NiTiGe₂ [Pmn2₁], (0 1 0) surface, 11.8 Å film
functional: DFT-PBE
workfunction: 4.0 eV